Simulation summary

We ran PBE on the −1%-strained heterostructure on GaN with the barrier sequence (AlN)_10(GaN)_2, a top contact of TiN and In incorporated in channel plane 4 (remark: planes in order from the GaN) and found that its two-dimensional carrier density n<sub>2D</sub> is 22.6 10¹²/cm², its avg. barrier height is 1.79 eV, its min. buckling of a nitride atomic layer is 0.59 Å, its depth of the electron gas is 8.00 Å and its sub-band separation is 1.08 eV.